Computed values

r2SCAN+D4 predicts that Pt₇Te₆ (R3̄m) has a volume of 22.5 Å^3/atom.